Formula; Space group; System; Functional; Remark; Result; expt.
D022 VPt3; I4/mmm; ε_[110] = +0.75%, uniaxial; WC; -; "density of states N(E) averaged over approximately E_F ± 0.2 eV 0.945 states/eV per atom; Fermi velocity averaged over the Fermi surface 3.025 10⁵ m/s; spin polarisation near the Fermi level 29.67 %; largest single-site spin moment (m_max) 0.570 μB"; unstrained VPt3 (phase not stated): ordered moment 1 μB (for V, 1.7 K, atomically ordered)
V2Ni3; I4/mmm; -; PBEsol; -; "density of states N(E) averaged over approximately E_F ± 0.2 eV 0.993 states/eV per atom; arithmetic mean of the Voigt and Reuss shear moduli 86.50 GPa; Hill-averaged Young's modulus 230.4 GPa; stiffness matrix element C11 387.0 GPa; stiffness matrix element C12 105.6 GPa; stiffness matrix element C13 184.0 GPa"; -
TaTiSi; I4/mmm; -; WC; -; density of states N(E) averaged over approximately E_F ± 0.2 eV 0.619 states/eV per atom; -
Ti3In; I4/mmm; -; PBEsol; -; "density of states N(E) averaged over approximately E_F ± 0.2 eV 0.955 states/eV per atom; Fermi velocity averaged over the Fermi surface 2.397 10⁵ m/s; direction-averaged ω_p 3.213 eV; basal-plane Drude plasma energy ħω_p 3.707 eV; Drude plasma frequency for light polarized along c 1.870 eV; directionally averaged resistivity–mean free path product 14.56 10⁻¹⁶ Ω m²"; -
MoCo; P4/mmm; +1% (001) biaxial strain; HSE06; -; "density of states N(E) averaged over approximately E_F ± 0.2 eV 0.408 states/eV per atom; Fermi velocity averaged over the Fermi surface 8.453 10⁵ m/s; total energy per atom referenced to zero strain 4.564 meV per atom; average in-plane stress (tensile positive) 5.958 GPa"; -
NbRh2Hg; I4/mmm; +2% biaxial strain in the (001) plane, other dimensions held; HSE06; -; "density of states N(E) averaged over approximately E_F ± 0.2 eV 0.357 states/eV per atom; Fermi velocity averaged over the Fermi surface 6.448 10⁵ m/s; total energy per atom referenced to zero strain 17.27 meV per atom; average in-plane stress (tensile positive) 8.310 GPa"; -
YZrCu2Ga2; P-6m2; -; HSE06; -; density of states N(E) averaged over approximately E_F ± 0.2 eV 0.643 states/eV per atom; -
Mo5Al; Cmmm; -; vdW-DF-cx; -; density of states N(E) averaged over approximately E_F ± 0.2 eV 0.962 states/eV per atom; -
Hf3Ti2In; Cmmm; at 6 GPa; r²SCAN+D3(BJ); -; density of states N(E) averaged over approximately E_F ± 0.2 eV 1.103 states/eV per atom; -
Ag2CuAl; P4mm; -; r2SCAN; -; "density of states N(E) averaged over approximately E_F ± 0.2 eV 0.240 states/eV per atom; Fermi velocity averaged over the Fermi surface 9.853 10⁵ m/s; direction-averaged ω_p 7.611 eV; basal-plane Drude plasma energy ħω_p 7.831 eV; Drude plasma frequency for light polarized along c 7.149 eV; directionally averaged resistivity–mean free path product 10.24 10⁻¹⁶ Ω m²"; -
Sc2Ru3Sn; Cmmm; -; HSE06; -; "density of states N(E) averaged over approximately E_F ± 0.2 eV 0.397 states/eV per atom; arithmetic mean of the Voigt and Reuss shear moduli 87.46 GPa; Hill-averaged Young's modulus 225.3 GPa; Poisson's ratio (Voigt–Reuss–Hill average) 0.288; polycrystalline longitudinal sound velocity 5.782 km s⁻¹; polycrystalline shear wave velocity 3.155 km s⁻¹"; -
MgSc2Se; R-3m; -; HSE06; -; "density of states N(E) averaged over approximately E_F ± 0.2 eV 0.616 states/eV per atom; Fermi velocity averaged over the Fermi surface 4.141 10⁵ m/s; arithmetic mean of the Voigt and Reuss shear moduli 29.25 GPa; Hill-averaged Young's modulus 75.17 GPa; stiffness matrix element C11 111.5 GPa; stiffness matrix element C12 27.35 GPa"; -
HfFeGa5; P4/mmm; -; MS-B86bl; -; density of states N(E) averaged over approximately E_F ± 0.2 eV 0.377 states/eV per atom; -
Ge4Si3C; Pm; -2.4% (100) biaxial strain; LDA; -; density of states N(E) averaged over approximately E_F ± 0.2 eV 0.140 states/eV per atom; -
YAu2Ge2; I4/mmm; pressurized to 6 GPa; HSEsol; -; density of states N(E) averaged over approximately E_F ± 0.2 eV 0.165 states/eV per atom; -
Mo2Si3C5; R3m; -; r2SCAN; -; density of states N(E) averaged over approximately E_F ± 0.2 eV 0.305 states/eV per atom; -
Hf2ZrGa3; Cmmm; +0.75% biaxial strain in the (001) plane; r2SCAN; -; "density of states N(E) averaged over approximately E_F ± 0.2 eV 0.600 states/eV per atom; total energy per atom referenced to zero strain 1.236 meV per atom; average in-plane stress (tensile positive) 1.347 GPa"; -
NiCuIn4; P4/mmm; -; HSE06; -; density of states N(E) averaged over approximately E_F ± 0.2 eV 0.292 states/eV per atom; -
YNiSiN; P4/nmm; on the lattice of LaNiSiN; HSE06; -; density of states N(E) averaged over approximately E_F ± 0.2 eV 0.346 states/eV per atom; -
TaRu4CN4; P3m1; on the lattice of TaMo4CN4; PBEsol; -; density of states N(E) averaged over approximately E_F ± 0.2 eV 0.785 states/eV per atom; -
ordered GaP0.5Sb0.5; P3m1; uniaxial ε_[1-100] = +1%, ε_⊥ = 0; r²SCAN+SOC; -; density of states N(E) averaged over approximately E_F ± 0.2 eV 0.024 states/eV per atom; -
Ga3PSb2; P3m1; pressurized to 1 GPa; HSE06; -; density of states N(E) averaged over approximately E_F ± 0.2 eV 0.017 states/eV per atom; -
AuAs; Cmcm; in the unit cell of AuSb; LDA; -; "density of states N(E) averaged over approximately E_F ± 0.2 eV 0.441 states/eV per atom; Fermi velocity averaged over the Fermi surface 5.879 10⁵ m/s"; -
NbNiSn; F-43m; -; r2SCAN; -; "density of states N(E) averaged over approximately E_F ± 0.2 eV 1.153 states/eV per atom; Fermi velocity averaged over the Fermi surface 2.393 10⁵ m/s"; -
Ta2Ti2CN3; P3m1; -; SCAN; -; "density of states N(E) averaged over approximately E_F ± 0.2 eV 0.355 states/eV per atom; spin polarisation near the Fermi level 31.41 %; largest single-site spin moment (m_max) 0.682 μB"; -
Au2SnSb; R-3m; +1.5% biaxial strain in the (11-20) plane, other dimensions held; HSE12s; -; "density of states N(E) averaged over approximately E_F ± 0.2 eV 0.401 states/eV per atom; Fermi velocity averaged over the Fermi surface 10.84 10⁵ m/s; total energy per atom referenced to zero strain 5.400 meV per atom; average in-plane stress (tensile positive) 2.347 GPa"; -
WSi; P4/nmm; uniaxial ε_[100] = +2%, ε_⊥ = 0; HSE06; -; "density of states N(E) averaged over approximately E_F ± 0.2 eV 0.201 states/eV per atom; Fermi velocity averaged over the Fermi surface 4.826 10⁵ m/s; total energy per atom referenced to zero strain 6.959 meV per atom; tension-positive uniaxial stress 7.773 GPa"; -
ordered Sn0.5Ge0.4Si0.1; Imm2; pressurized to 6 GPa; PBEsol; -; density of states N(E) averaged over approximately E_F ± 0.2 eV 0.076 states/eV per atom; -
PdB; I4_1/amd; -; PBEsol; doubtful: it relaxed to a cell whose proportions differ from the given one's by over 8%; density of states N(E) averaged over approximately E_F ± 0.2 eV 0.575 states/eV per atom; -
SrBi2S6; P-31m; uniaxial ε_[1-100] = +2%, ε_⊥ = 0; PBEsol; -; "density of states N(E) averaged over approximately E_F ± 0.2 eV 0.437 states/eV per atom; total energy per atom referenced to zero strain 2.139 meV per atom; tension-positive uniaxial stress 1.254 GPa"; -
EuC2; I4/mmm; +1% biaxial strain in the (001) plane; PBEsol; doubtful: the average over energy may be far from the value at the Fermi level itself, and can even change the other way; "density of states N(E) averaged over approximately E_F ± 0.2 eV 2.306 states/eV per atom; Fermi velocity averaged over the Fermi surface 0.657 10⁵ m/s; spin polarisation near the Fermi level 94.63 %"; -
Zr3SiS; Cmcm; -; r2SCAN; -; density of states N(E) averaged over approximately E_F ± 0.2 eV 0.413 states/eV per atom; -